{"compound": "first intermediate (IM1) of the aqueous Zr(OH)₃-OZr(OH)₃ + H₂SO₄ reaction (Zr–O cleavage, ZrO₂ cluster model)", "system": "3 further explicit waters, etchant at 1 mol/L, its parts already together, a path on which the metal first binds the new group; at this point: with the bond whole and a new group other than water on the metal", "method": "ωB97M-V/SMD//B3LYP-D4", "Zr–O(leaving group) Wiberg bond index": 0.94}
{"compound": "second intermediate in the aqueous cleavage of the Zr-O bond of Zr(OSiH3)2(OH)-OSiH3 (a cluster model of a silicate of Zr) by F⁻", "system": "3 further explicit waters, etchant at 1 mol/L, a path on which the metal first binds the new group; at this point: with the bond whole and a new group other than water on the metal", "method": "ωB97M-V/SMD//B3LYP-D4", "Zr–O(leaving group) Wiberg bond index": 0.27, "IAO charge on the central Zr atom [e]": 1.71, "charge of the departing O atom in the intrinsic atomic orbital basis [e]": -0.86, "Zr–F Wiberg index for the newly created bond": 0.59}